Calculated properties

[PBEsol] monoclinic WP2, (100) face, 7.4 Å film: surface energy γ = 1.81 J m-2
[PBE] zinc-blende InSb in F-43m, (110) surface, 9.4 Å film: surface energy γ = 0.35 J m-2
[PET-OMAD-S (machine-learned potential)] Ga3P2As in No. 44, (100) face, 7.8 Å film: surface energy γ = 0.79 J m-2
[PET-OMAD-S (machine-learned potential)] GeSe2 in I-42d, (110) surface, 10.7 Å film: surface energy γ = 0.51 J m-2
[PBE] B20 RuGe in No. 198, (001) face, 7.2 Å film (remark: doubtful: it includes the strain energy of another functional's geometry): surface energy γ = 1.58 J m-2
[PBEsol] fluorite-type CoSi2, (111) face, 15.3 Å film: surface energy γ = 1.70 J m-2
[LAK] YPtSb in No. 216, (110) face, 13.8 Å film (remark: doubtful: it includes the strain energy of another functional's geometry): surface energy γ = 1.07 J m-2
[PBE] GaAlNAs in R3m, (11-20) surface, 7.1 Å film: surface energy γ = 0.07 J m-2